- hydroxylated α-cristobalite SiO₂(101) (single silanols, 4.9 OH/nm²), band of the Si-O stretch of OH bonded to Si (mixed with the bend of OH bonded to Si; motion of the slab's own bonds; the lower in wavenumber of 2 such; 2 modes per cell) at the reacting site after the step La-O-H* + HfCl4 → La-O-HfCl3* + HCl (earlier: LaCp3 binds at O-H and loses Cp as CpH, then H2O replaces the grafted group's Cp with OH, releasing CpH (twice)), 1.6 nm² per periodic cell: r2SCAN+rVV10 (remark: such values missed their lab check in r2SCAN+rVV10; the product may have lower forms) harmonic wave number of the lowest-energy mode in the band 906 cm^-1, highest harmonic frequency in the band 914 cm^-1
- β-Si₃N₄(0001) with 6.0 NH₂/nm² and 6.0 NH/nm², band of the skeletal bend at C bonded to three C and Ru (2 modes per cell) at the reacting site after the step Ru(dmbd)(CO)3 → Ru(dmbd)(CO)2* + CO (dmbd = 2,3-dimethylbutadiene), 1.5 nm² per periodic cell: r2SCAN+rVV10 (remark: such values missed their lab check in r2SCAN+rVV10; the product may have lower forms) harmonic wave number of the lowest-energy mode in the band 423 cm^-1, highest harmonic frequency in the band 453 cm^-1